First-principles data

[SCAN+rVV10] WFe3Si2 (P4/mmm, tetragonal), pressure: 6 GPa: electronic density of states near the Fermi level (within about 0.2 eV) = 0.356 states/eV per atom
[HSE06] copper aluminium ditelluride (Pmn2_1, orthorhombic): volume = 27.9 Å3/atom
[r2SCAN+rVV10] B4N2PSb (Cm, monoclinic), biaxially strained by -3% in the (100) plane: electronic density of states near the Fermi level (within about 0.2 eV) = 0.091 states/eV per atom, average in-plane normal stress (+ tensile, − compressive) = -12.64 GPa
[r²SCAN] Nb4SiC3 MAX phase, in the unit cell of Nb4GaC3: mean distance to the closest neighbouring atom = 2.284 Å, mean bond length between the Si site and its 12 nearest neighbours = 2.972 Å
[TASK] Zr6MoWN12 (Cm, monoclinic), under uniaxial strain of +1.5% in the [010] direction: calculated bandgap energy = 2.21 eV
[r²SCAN] Ga4Al2PSb5 (P3m1, trigonal), +2.25% axial strain along [1-100] at fixed cross-section: mean distance to the closest neighbouring atom = 2.595 Å, minimum first-shell coordination distance d_min of Sb = 2.641 Å, longest center-to-vertex distance in the Sb coordination polyhedron = 2.694 Å
[MACE-MPA-0 (machine-learned potential)] PdAgCuSe4 (Imma, orthorhombic) (remark: doubtful: it relaxed to a cell whose proportions differ from the given one's by over 8%): formation energy from the elements = -0.13 eV per atom
[PBEsol] Li2GaMnSe4 (P2/m), spins ferromagnetic: a-axis length = 6.395 Å, lattice constant b = 3.670 Å, lattice parameter c = 6.634 Å, crystal density = 5.109 g cm⁻³, mean distance to the closest neighbouring atom = 2.584 Å, angle between the a and c axes of the conventional cell = 108.5 deg
[PBEsol] W2Hf3C5 (R-3m, rhombohedral): formation energy from the elements = -0.57 eV per atom
[PET-OMAD-S (machine-learned potential)] Sr2Ca2Bi2Se (I4/mmm, tetragonal), pressure: 4 GPa: volume = 31.6 Å3/atom
[PBEsol] caesium hexafluoroplatinate(IV) (Fm-3m, cubic): volume = 20.0 Å3/atom
[PET-MAD-S 1.6 (machine-learned potential)] Zr3Au2 (I4/mmm, tetragonal): formation energy from the elements = -0.44 eV per atom
[HSE06] Na3Mn2BiO6 (C2, monoclinic), biaxially strained by +1.5% in the (001) plane: magnetization M = 0.00 μB per atom
[MS-B86bl] Pb6Hg2TeSSe6 (I4mm): electronic density of states near the Fermi level (within about 0.4 eV) = 0.238 states/eV per atom
[OFR2] CoPt6In (P4/mmm, tetragonal), biaxially strained by +1% in the (001) plane (remark: not the ground state): volume = 15.2 Å3/atom
[PBEsol] HfTaCN (P3m1, trigonal), in the unit cell of HfMoCN: electronic density of states near the Fermi level (within about 0.2 eV) = 0.432 states/eV per atom